First-principles data

PBE0-D3(BJ)/SMD//B3LYP-D4 with no outer waters gives the aqueous conversion of [Ba(C4H4O6)(OH)(H2O)5]⁻ (distorted dodecahedral, singlet, ligand bound by 2 carboxyl O, protonated at alcohol O ×2) to [Ba(C4H4O6)(OH)(H2O)4]⁻ (capped trigonal prismatic, singlet, ligand bound by 2 carboxyl O, protonated at alcohol O ×2) (balanced by liquid water; ligand, in any protonation state: L-tartrate) (remark: not checked against measurements) a standard free energy change ΔG° at 25 °C of 1.4 kJ/mol. LAK on r2SCAN geometries predicts that an O atom (bonded to 4 Zn; 2.62 Å from the defect) at an O vacancy holding one H (charge -1; as H on metal; the missing O was bonded to 1 In and 2 Zn; nearest metals Zn at 1.6 Å, Zn at 1.8 Å, In at 1.8 Å, Zn at 2.8 Å and In at 2.9 Å) in amorphous 1:1:4 indium-gallium-zinc oxide (remark: such values missed their lab check; a learned potential made the glass; metals trap two of the electrons, and in HSE06 such forms are almost never as stable as charge +1) has an oxygen-17 quadrupolar coupling C_Q of 1.32 MHz. RPBE at r2SCAN's lattice gives a defect pair of an Al monovacancy and O-site N (V_Al–N_O) in α-aluminum oxide (charge -3, C1 symmetry, local vibrational mode: the only one) (remark: its lab check passed, but had no case like this; may lie within the host's longitudinal optical band) a harmonic frequency ω of 927 1/cm. LAK on r2SCAN geometries gives AlN (P63mc) with C on 2.78% of the Al sites (1.3×10²¹ cm⁻³) (periodic array of neutral dopants, at the undoped r2SCAN lattice, site symmetry m, no spin-orbit coupling) (remark: not checked against measurements) a calculated mean energy of the minority-spin C p level in the gap relative to the VBM of 5.16 eV, a calculated bottom of the minority-spin C p level in the gap above the valence band edge of 5.01 eV, a calculated upper edge of the minority-spin carbon p level in the band gap above the valence-band maximum of 5.23 eV, a minority-spin in-gap C p level occupation of 0.0 % and a fraction of the minority-spin C p in-gap state localized on C of 47 %. r²SCAN gives an O atom (bonded to 1 In and 2 Ga; 3.36 Å from the defect) at interstitial H (charge +1; as a hydroxyl; nearest metals In at 2.4 Å, In at 2.4 Å, In at 2.7 Å, Ga at 2.7 Å and Ga at 2.9 Å) in amorphous In-Ga-O with In:Ga = 2:1 (remark: not checked against measurements; a learned potential made the glass; without the cell's charged background, about 0.2 eV higher per unit of positive charge; with the core hole its sign may differ) an O 1s binding energy shift in the initial-state approximation, relative to the O mean in the pristine film of -0.12 eV and an O 1s binding energy shift in the initial-state approximation, relative to the same atom without the defect of 0.02 eV. r²SCAN predicts that Mg-site Bi (Bi_Mg) in rutile magnesium fluoride (space group #136) has a minimum Bi–F interatomic distance in charge state 0 of 2.27 Å, a Bi off-site displacement, q = 0 of 0.01 Å, a minimum Bi–F interatomic distance in charge state -1 of 2.27 Å, a Bi off-site displacement, q = -1 of 0.05 Å, a minimum Bi–F interatomic distance in charge state -2 of 2.30 Å and a Bi off-site displacement, q = -2 of 0.85 Å. r2SCAN+rVV10 predicts that one Kr atom in amorphous phase of MgSiO3 (at one cell's lowest site, centred 2.23 Å from the nearest atom of the undisturbed glass, closest contact Kr to O 2.92 Å, at rest) (remark: a learned potential made the glass; bonds of the glass change) has a highest harmonic vibrational wavenumber of the guest in the rigid glass of 120 1/cm, a 2nd highest harmonic frequency of the guest (host atoms fixed) of 100 1/cm and a 3rd highest guest harmonic frequency in the frozen-host approximation of 50 1/cm. DD-PBE0 on HSE06 geometries predicts that a defect pair of Hf-site Y and a Si-on-Hf antisite defect (Y_Hf–Si_Hf) in hafnium orthosilicate (space group #141) (charge 0, spin 1/2, about Cs symmetry, nucleus: Hf with 8 O at 2.11 to 2.29 Å, 4.64 Å from the atom with the most spin) (remark: a lower, rearranged state exists) has a ∫(ρ↑ − ρ↓) dV over the atom's Voronoi cell of 0.000 electrons. HSE06 gives interstitial H near the interface of SiO2 on Si(110) (3.0 Å into the amorphous SiO2 from interface 2, bonded to 1 O at charge +1, bonded to 1 Si at charge -1) (remark: one site in one model; a metastable level; its rebonding leaves an atom further out short of a bond; the H stays a proton, with its electrons on the stack's own atoms; its depth differs with its charge; this method missed its lab check; includes rebonding) a ΔQ between the relaxed geometries of charge states 0 and -1 of 12.2 amu^½ Å. r²SCAN predicts that Li migration by the vacancy mechanism in Ti2CN (space group I41/amd) (an ordered alloy, on Ti's site, paired with a vacancy of Ti) (remark: this method missed its lab check; diffusion in real samples may be far faster) has an activation energy for diffusion including the vacancy formation energy relative to bulk titanium of 9.48 eV. rev-vdW-DF2//r2SCAN+rVV10 predicts that the reaction NH3 → NH2* + H* (dissociative adsorption) on bare Ge(100), with buckled dimers (p(2×2)) (1.28 nm² cell) (remark: r2SCAN+rVV10 missed its lab check on barriers) has an activation energy from the adsorbed state of 1.23 eV, a ΔETS with reactants at infinite separation as reference of 0.23 eV and an energy barrier of the reverse step of 0.72 eV. PBE0-D3(BJ)//ωB97X-D3(BJ) gives the gas-phase dissociative ionization e⁻ + WCl5(NMe3) → WCl4(NMe3) + Cl⁺ + 2 e⁻ (remark: not checked against measurements) a thermodynamic threshold energy at 0 K of 15.50 eV. HSE06-D3(BJ)//r2SCAN+rVV10 predicts that the etch step (*N)(*O)2Si(NH2) + HF(g) → (*N)(*O)2SiF + NH3(g) (HF replacing NH2) on amorphous Si2N2O with 1.7 NH2, 3.4 OH and 3.4 NH per nm² (at the Si that starts bonded to O at 1.63, O at 1.64, N at 1.71 and N at 1.72 Å, whose 1.71 Å bond breaks, 1.18 nm² cell) (remark: not checked against measurements; its edge-sharing tetrahedra may be unusually reactive; one patch of a glass that a learned potential made; one site of one small amorphous model; the surface is metastable, as it has a lower form) has a relative energy of the separated products (separated reactants = 0) of -0.83 eV, a reaction energy from separated reactants to adsorbed products of -1.35 eV and a desorption energy of the gas-phase product of 0.52 eV. r2SCAN+rVV10 predicts that a parallel bilayer of MoSi2N4 in AbBcBbA AbBcBbA stacking (at +2% biaxial strain, sites lettered from the bottom, anions in capitals) (remark: not checked against measurements) has an energy relative to AbBcBbA BcCaCcB stacking of 71.31 meV per unit cell and a distance from the top atomic plane of the lower layer to the bottom atomic plane of the upper layer of 3.528 Å. RPBE//rev-vdW-DF2 predicts that the reaction AlH(CH3)2* → Al(CH3)2* + H* on Al-terminated γ-TiAl(110) precovered with 17.5 Al per nm² (1.37 nm² cell) (remark: an adsorbed state may be short-lived) has an activation barrier relative to the adsorbed reactant of 0.55 eV and an activation barrier for the back reaction starting from separately adsorbed products of 0.24 eV. r²SCAN predicts that a Zn atom (bonded to 4 O at 1.97 to 2.04 Å) in amorphous In-Zn-O with In:Zn = 2:1 (defect-free, quenched sample 8) (remark: such values missed their lab check; a learned potential made the glass) has a ⁶⁷Zn NMR quadrupolar coupling parameter C_Q of 30.9 MHz and a quadrupole asymmetry parameter η of 0.03. r²SCAN predicts that a Zn atom (bonded to 5 O at 1.92 to 2.17 Å) in amorphous 2:3:1 indium-gallium-zinc oxide (defect-free, quenched sample 5) (remark: such values missed their lab check; a learned potential made the glass) has a ⁶⁷Zn NMR quadrupolar coupling parameter C_Q of -10.6 MHz and a quadrupole asymmetry parameter η of 0.81. optB88-vdW//rev-vdW-DF2 predicts that the reaction Ru(hfac)2(CO)2* → Ru(hfac)2(CO)* + CO* on Ru(0001) precovered with 3.8 NH per nm² (1.59 nm² cell, hfac: hexafluoroacetylacetonate) (remark: the same calculation in rev-vdW-DF2 missed its lab check on clean surfaces' barriers; any barrier to entering the layer is left out) has a transition-state energy referenced to the vapour-phase reactant of -2.90 eV. HSE06 gives Ga_Al near the a-Al2O3/a-InGa3Zn2O8 interface (0.3 Å into the amorphous Al2O3 from interface 2, at a site bonded to 4 O) (remark: one site in one model; a metastable level; involves a charge at which the stack's own anions bond to each other; this method missed its lab check; includes rebonding) a ΔQ between the relaxed geometries of charge states +2 and +1 of 12.5 amu^½ Å. LAK on r2SCAN geometries predicts that an In atom (neighbours O at 2.07, 2.13, 2.15, 2.21, 2.27 and 2.43 Å; nearest metal Ga at 2.94 Å; 4.46 Å from the defect) at an O vacancy with one H 3.4 Å away (charge 0; as H on metal; the missing O was bonded to 2 In and 1 Ga; the metals nearest to the vacant site are In at 2.0 Å, In at 2.1 Å, In at 3.4 Å, In at 3.5 Å and In at 3.7 Å) in amorphous In-Ga-O with In:Ga = 3:1 (remark: a learned potential made the glass; this form is never the stable one in HSE06) has a s contribution to the local spin moment in the PAW sphere of 0.001 electrons, an atomic p spin population (PAW sphere) of 0.000 electrons and a d-orbital spin population in the atom's PAW sphere of 0.001 electrons. RPBE ΔSCF on r2SCAN+rVV10 geometries gives a Si atom (in H2Si2; bonded to H and Si, and to 4 Ta of the surface; one of 2 alike) of reacted Si2H6 (split into H2Si2 (on Ta) and 4 × H (on Ta)) on pristine Ta(110) (coverage 0.81 per nm²) (remark: not checked against measurements; other products may be lower) a Si 2p3/2 CLS (reference: Si bonded to 3 H and Si in Si2H6 gas, adsorbate-free surface WF added) of -3.11 eV. HSE06 on r2SCAN geometries predicts that an In atom (bonded to 4 O; to 6 O without the defect; 2.31 Å from the defect) at an O vacancy with one H 3.2 Å away (charge -1; as H on metal; the missing O was bonded to 3 In and 1 Ga; the metals nearest to the vacant site are Zn at 1.4 Å, In at 1.8 Å, In at 2.3 Å, Ga at 3.0 Å and Ga at 3.5 Å) in amorphous InGaZnO4 of low density (5.53 g/cm³) (remark: such values missed their lab check, which had only other elements; a learned potential made the glass; metals trap two of the electrons, and in HSE06 such forms are almost never as stable as charge +1; includes a lasting rearrangement of the glass) has a ¹¹⁵In nuclear quadrupole coupling constant (C_Q) of -187 MHz. r2SCAN ΔSCF on HSE06 geometries gives an O atom (bonded to 1 C at 1.45 Å and 1 Si at 1.63 Å with an angle of 118°; 2.6 Å from the defect's centre; 1.0 Å into the amorphous SiO2 from the interface) at a Si dangling bond (backed by three C) (charge -1; 0.2 Å into the 4H-SiC from the interface) in a stack of 4H-SiC(1-100)/SiO2 interface structure (remark: atoms' shifts narrowly missed their lab check; one small model of the interface) an O 1s binding energy shift relative to the average inside the defect-free amorphous SiO2 of -1.68 eV. ωB97M-V/C-PCM//B3LYP-D4 predicts that the aqueous cleavage of the Ge-O bond of Ge(GeH3)2(OH)-OGeH3 (a cluster model of germanium's native oxide) by F⁻ (3 further explicit waters, etchant at 1 mol/L, associative path) (remark: this method missed its lab check; the change with temperature is unreliable) has a base-10 logarithm of the per-bond Eyring rate in s⁻¹ at 80 °C and an etchant concentration of 1 mol L⁻¹ of 2.4. r2SCAN+rVV10 predicts that single Pb atom on freestanding GaS monolayer with one S vacancy in the top S layer (where it lands from below) (remark: this method missed its lab check) has an out-of-plane position relative to the sheet centre plane of -4.50 Å. optB88-vdW//rev-vdW-DF2 predicts that atomic phosphorus adsorbed as a layer on Al/Ru-terminated RuAl(110) (1.01 nm² cell) (remark: not checked against measurements) has an average formation energy per adsorbate at a coverage of 1.0 nm⁻², relative to gas-phase PH3 and H2 of -1.94 eV, an average formation energy per adsorbate at a coverage of 3.9 nm⁻², relative to gas-phase PH3 and H2 of -1.97 eV, an average formation energy per adsorbate at a coverage of 5.9 nm⁻², relative to gas-phase PH3 and H2 of -1.65 eV, an average formation energy per adsorbate at a coverage of 7.9 nm⁻², relative to gas-phase PH3 and H2 of -1.47 eV, an average formation energy per adsorbate at a coverage of 9.9 nm⁻², relative to gas-phase PH3 and H2 of -1.34 eV and an average formation energy per adsorbate at a coverage of 11.8 nm⁻², relative to gas-phase PH3 and H2 of -1.19 eV. r2SCAN+rVV10 gives hydroxylated tetragonal SrTiO3(001) (SrO termination, reconstructed) with Sr-Sr bridging OH and lattice OH, after adsorbing 1.7 HCl per nm² (1.21 nm² cell) (remark: a rebuilt layer, which a real surface needn't reach) a mean net atomic charge (Bader) of added H with 1 O neighbours of 0.64 e and a mean length of the H-O bonds formed by added H with O coordination number 1 of 0.997 Å. LAK on r2SCAN geometries gives a Zn atom (bonded to 4 O; to 3 O without the defect; 2.46 Å from the defect) at interstitial H (charge -1; as a hydroxyl; nearest metals Zn at 2.3 Å, Zn at 2.4 Å, Zn at 2.5 Å, In at 2.9 Å and Zn at 2.9 Å) in amorphous 5:1:6 indium-gallium-zinc oxide (remark: such values missed their lab check; a learned potential made the glass; it may ionize in a larger cell; metals trap two of the electrons, and in HSE06 such forms are almost never as stable as charge +1; includes a lasting rearrangement of the glass) a ⁶⁷Zn NMR quadrupolar coupling parameter C_Q of 33.1 MHz. binary-encounter-Bethe (BEB) theory on G0W0 levels//ωB97X-D3(BJ) predicts that gaseous ScH2(NH2) (name: amidodihydridoscandium) (remark: not checked against measurements) has a total electron ionization (EI) cross-section maximum of 8.08 Å² and an electron energy at which the ionization cross section peaks of 67 eV. DD-PBE0 on HSE06 geometries gives a defect pair of a B-on-N antisite defect and B-site Al (B_N–Al_B) in hexagonal boron nitride (at the measured lattice, charge -1, spin 1/2, about Cs symmetry, nucleus: N with 3 B at 1.43 to 1.47 Å, 2.51 Å from the atom with the most spin, mean of 2 alike) a ¹⁴N Fermi contact hyperfine constant of 10.4 MHz, a dipolar hyperfine coupling T of ¹⁴N (A∥ = A_iso + 2T) of 1.87 MHz, a ¹⁴N quadrupole coupling constant e²qQ/h of 0.52 MHz and a ∫(ρ↑ − ρ↓) dV over the atom's Voronoi cell of 0.035 electrons. rev-vdW-DF2 on r2SCAN+rVV10 geometries predicts that the reaction W-O + NH3 → W-NH2 + H-O of one molecule with one W-O bond in amorphous phase of WO3 (at one 1.94 Å bond picked for a low transition state, with the attacked W bonded to 5 O, and the leaving O to 2 W at an angle of 105° to the bond) (remark: barely checked against measurements; a learned potential made the glass; other bonds change too; its cells are open ones, with large voids; probably about 0.2 eV too low, to judge by coupled cluster on molecules; the search is unsure in glasses with a metal; counted from a lower form of the glass) has an E(TS) − E(free molecule) − E(empty glass) of -0.59 eV. HSE06 predicts that S on Si's site next to Zn on Si's site in diamond cubic Si (space group Fd-3m) (charge +1, spin 1/2, about Cs symmetry, nucleus: S with 3 Si at 2.34 to 2.35 Å and 1 Zn at 2.59 Å, part of the defect, 4.03 Å from the atom with the most spin) (remark: probably depends on the cell's size) has an e²Qq/h of ³³S of 17.2 MHz, a η of 0.01, a ∫(ρ↑ − ρ↓) dV over the atom's Voronoi cell of 0.005 electrons, a PAW-sphere p spin population of the atom of 0.002 electrons and a d-orbital spin population in the atom's PAW sphere of 0.001 electrons.